DFT results

According to r²SCAN, hexagonal SnMg7 (space group #187) has a density of states at the Fermi energy of 0.43 per eV per atom. According to r²SCAN, NiTiVS4 (space group Imma) has a density of states at the Fermi energy of 0.33 per eV per atom. At the r²SCAN level, Ba6Sr3Zn (space group P21/m) shows a density of states at the Fermi energy of 0.79 per eV per atom. According to r²SCAN, orthorhombic BiZrMg14 (space group #38) has a density of states at the Fermi energy of 0.43 per eV per atom. According to r²SCAN, hexagonal Al5Y (space group #182) has a density of states at the Fermi energy of 0.37 per eV per atom. At the r²SCAN level, Ti2W2C3 (space group C2/m) shows a density of states at the Fermi energy of 0.32 per eV per atom. According to r²SCAN, rhombohedral Cu3AgSe3 (space group #148) has a density of states at the Fermi energy of 0.65 per eV per atom. At the r²SCAN level, TaNbPt (space group Fmm2) shows a density of states at the Fermi energy of 0.75 per eV per atom.